DFT results

LaPd3Si (space group P4mm), (100) surface by GGA-PBEsol → surface energy per unit area 1.5 J/m²
FeGeTa (space group F-43m), (210) facet by r2SCAN meta-GGA → surface energy per unit area 2.2 J/m²
CuGaSTe (space group Cc), (110) facet by r2SCAN meta-GGA → surface energy per unit area 0.4 J/m²
Cl3La3O6W (space group P63/m), (10-10) facet by r²SCAN+rVV10 → surface energy per unit area 0.7 J/m²
AsIn3Te3 (space group Cm), (100) facet by r²SCAN+rVV10 (remark: may be polar) → surface energy per unit area 0.5 J/m²
BaIn6Zn (space group P4/mmm), (100) facet by r2SCAN meta-GGA → surface energy per unit area 0.5 J/m²
AsS3 (space group P4132), (110) facet by r²SCAN+rVV10 → surface energy per unit area 0.1 J/m²
Nb3Te2Br4 (space group P-1), (101) surface by r²SCAN+D4 → surface energy per unit area 0.2 J/m²